- chalcopyrite copper gallium disulfide: r2SCAN maximum longitudinal piezoelectric coefficient e_33* 0.09 C m⁻², maximum longitudinal piezoelectric strain coefficient 0.9 pC/N, highest shear-mode piezoelectric charge coefficient 1.6 pC/N, magnitude of the hydrostatic piezoelectric strain constant 0.0 pC/N, maximum longitudinal piezoelectric voltage coefficient g_33* 10.0 mV m/N, maximum thickness-mode electromechanical coupling coefficient k_t² 0.1 %
- half-Heusler YPdSb, T = 600 K: r2SCAN phonon frequency below which 50% of the heat is carried 65 cm-1, phonon frequency below which 90% of the heat is carried 122 cm-1
- tetragonal La2Ag2O2SeS [P4mm]: r2SCAN Ag RMS displacement per axis at 298 K 0.151 Å, La RMS displacement per axis at 298 K 0.078 Å, O RMS displacement per axis at 298 K 0.086 Å, Se RMS displacement per axis at 298 K 0.098 Å, S RMS displacement per axis at 298 K 0.102 Å
- ZnS [P63mc]: r2SCAN (remark: signs depend on the cell's orientation) linear electrooptic coefficient r33 (electronic only) -1.56 pm/V, linear electrooptic coefficient r51 (electronic only) 0.75 pm/V, linear electrooptic coefficient r13 (electronic only) 0.75 pm/V